When the barium beryllium nitride BaBe2N2 (I4/mcm, No. 140) is calculated with DFT-r2SCAN, the static dielectric constant ε0 is 14.3.

We ran r2SCAN and r2SCAN+rVV10 on the strontium bismuth oxide Sr4Bi2O (P2_1/m, No. 11) and found that its static dielectric constant ε0 is 18.7.

When CaFeP2O7 (P-1, No. 2) is calculated with r2SCAN+U and HSE06, the static dielectric constant ε0 is 9.3.

When MgIn2SnO6 (R3) is calculated with DFT-r2SCAN, the static dielectric constant ε0 is 11.2.